Computed values

r2SCAN meta-GGA predicts that a (100)-oriented KO6Se2Y surface (No. 62) (terminated by Se over O, 2 O and Y) has an azimuthally averaged tensile surface stress of 0.9 N/m.

r2SCAN meta-GGA gives a (011)-oriented AsO5P surface (No. 19) (terminated by O over O, P and 2 O) an azimuthally averaged tensile surface stress of -1.1 N/m.

r²SCAN+rVV10 gives a (010)-oriented AgInSTe surface (No. 9) (terminated by Ag over InTeS) an azimuthally averaged tensile surface stress of 0.4 N/m.

r²SCAN+rVV10 gives the (0001) surface of RbLuS2 (R-3m) (ending in half a plane of Rb over S) (remark: The ionisation energy lies outside the usual range, so it may be wrong) an azimuthally averaged tensile surface stress of 0.0 N/m.

r2SCAN meta-GGA predicts that the (001) surface of V3Sn (Cmcm) (ending in V3Sn over V3Sn) has an azimuthally averaged tensile surface stress of 1.5 N/m.

r²SCAN+rVV10 gives the (100) surface of BaCuAgSb2 (P4/nmm) (ending in BaCuAgSb2 over BaCuAgSb2) an azimuthally averaged tensile surface stress of 1.4 N/m.

r2SCAN meta-GGA predicts that a (100)-oriented surface of ruarsite (AsRuS) (No. 14) (terminated by S over Ru) has an azimuthally averaged tensile surface stress of -1.2 N/m.

r2SCAN meta-GGA gives the (001) surface of Sr3Ga3Al (C2/m) (ending in SrGa over SrGa and Sr) an azimuthally averaged tensile surface stress of 0.5 N/m.

r2SCAN meta-GGA predicts that a (110)-oriented CrGaO6Pt surface (No. 102) (terminated by 3 O over Pt2Ga2Cr2O6) has an azimuthally averaged tensile surface stress of 1.7 N/m.

r2SCAN meta-GGA gives a (10-11)-oriented C14 Mg2Sr surface (No. 194) (terminated by half a layer of Mg over Mg and Sr) an azimuthally averaged tensile surface stress of 0.3 N/m.

r²SCAN+rVV10 gives a (101)-oriented orthorhombic Sb2Se3 surface (terminated by Se over Se) an azimuthally averaged tensile surface stress of 0.2 N/m.

r2SCAN meta-GGA predicts that a (010)-oriented Al3Cu2La3 surface (No. 63) (terminated by La over 2 La) has an azimuthally averaged tensile surface stress of 1.3 N/m.

r2SCAN meta-GGA gives a (100)-oriented CaPtSi surface (No. 14) (terminated by Ca over Si) an azimuthally averaged tensile surface stress of 0.7 N/m.

r2SCAN meta-GGA gives a (110)-oriented Au4CeSi2 surface (No. 65) (terminated by half a layer of Ce over Au) an azimuthally averaged tensile surface stress of 1.5 N/m.

r2SCAN meta-GGA gives the (110) surface of L12 Cu3Al (Pm-3m) (ending in half a plane of Cu over CuAl) an azimuthally averaged tensile surface stress of 2.0 N/m.

r2SCAN meta-GGA gives a (010)-oriented HgMgS2 surface (No. 8) (terminated by HgMgS2 over HgMgS2) an azimuthally averaged tensile surface stress of 0.1 N/m.

r2SCAN meta-GGA predicts that a (10-11)-oriented Al6La2PtSi4 surface (No. 166) (terminated by La over Al) has an azimuthally averaged tensile surface stress of 0.5 N/m.

r²SCAN+U gives a (10-11)-oriented AgO8S2V surface (No. 148) (terminated by half a layer of VO2 over O) an azimuthally averaged tensile surface stress of -0.5 N/m.

r2SCAN meta-GGA predicts that a (0001)-oriented Co7Y2 surface (No. 166) (terminated by half a layer of Co over Y) has an azimuthally averaged tensile surface stress of 4.2 N/m.

r2SCAN meta-GGA predicts that a (001)-oriented AgAlCd2O4 surface (No. 121) (terminated by half a layer of Cd over 2 O) has an azimuthally averaged tensile surface stress of -0.6 N/m.

r2SCAN meta-GGA predicts that the (100) surface of NbPtB (Cmcm) (ending in NbPtB over NbPtB) has an azimuthally averaged tensile surface stress of 1.5 N/m.

r2SCAN meta-GGA gives the (010) surface of Ba2F5 (Ibam) (ending in half a plane of F over F and Ba) an azimuthally averaged tensile surface stress of 0.2 N/m.

r2SCAN meta-GGA predicts that the (100) surface of half-Heusler MgCuBi (F-43m) (ending in half a plane of Cu over MgBi) has an azimuthally averaged tensile surface stress of 0.1 N/m.

r²SCAN+rVV10 predicts that a (001)-oriented CaPSn surface (No. 129) (terminated by Ca over P) has an azimuthally averaged tensile surface stress of 0.8 N/m.

r2SCAN meta-GGA gives a (110)-oriented Cu2ZnZr surface (No. 225) (terminated by Cu2ZnZr over Cu2ZnZr) an azimuthally averaged tensile surface stress of 2.0 N/m.

r2SCAN meta-GGA predicts that a (100)-oriented Ag2BaGeS4 surface (No. 121) (terminated by 2 S over BaAg2Ge) has an azimuthally averaged tensile surface stress of 1.3 N/m.

r2SCAN meta-GGA gives a (110)-oriented Co7Ni surface (No. 225) (terminated by half a layer of Co over Co3Ni) an azimuthally averaged tensile surface stress of 2.3 N/m.

r2SCAN meta-GGA gives the (10-11) surface of Mg4PdPt2Ag (R-3m) (ending in half a plane of Ag over Mg) an azimuthally averaged tensile surface stress of 1.3 N/m.

r2SCAN meta-GGA gives a (001)-oriented BaP2Pd2 surface (No. 123) (terminated by half a layer of Ba over P) an azimuthally averaged tensile surface stress of 0.1 N/m.

r2SCAN meta-GGA predicts that a (001)-oriented AgCaO4V surface (No. 62) (terminated by half a layer of O over half a layer of O, Ag, V, 2 O, Ca, Ca, 2 O, V, Ag and 2 O) has an azimuthally averaged tensile surface stress of 1.1 N/m.

r2SCAN meta-GGA gives a (100)-oriented Ge12Ni19 surface (No. 5) (terminated by Ni6Ge3 over Ge) an azimuthally averaged tensile surface stress of 2.4 N/m.

r2SCAN meta-GGA gives the (110) surface of BaIn (Cmcm) (ending in Ba over In, Ba and In) an azimuthally averaged tensile surface stress of 0.4 N/m.